Simulation summary

Mg/Al(111) (single adatom, B step, triangular microfacet) | transition-state theory on PBEsol with r2SCAN+rVV10's prefactor (remark: the same calculation in r2SCAN+rVV10 missed its lab check on barriers; only a scale, as the barrier is under 3 kT) | k_terrace per path for hopping (T = 25 °C) 3.5e+11 s⁻¹ | k_terrace per path for hopping (T = 100 °C) 5.3e+11 s⁻¹ | k_terrace per path for hopping (T = 250 °C) 8.4e+11 s⁻¹ | k_terrace per path for hopping (T = 400 °C) 1.1e+12 s⁻¹
a single Sb adatom at a B step (with a triangular microfacet) of Ir(111) | transition-state theory on PBEsol with r2SCAN+rVV10's prefactor (remark: the same calculation in r2SCAN+rVV10 missed its lab check on barriers) | k_terrace per path for hopping (T = 25 °C) 1.3e+07 s⁻¹ | k_terrace per path for hopping (T = 100 °C) 1.4e+08 s⁻¹ | k_terrace per path for hopping (T = 250 °C) 2.3e+09 s⁻¹ | k_terrace per path for hopping (T = 400 °C) 1.1e+10 s⁻¹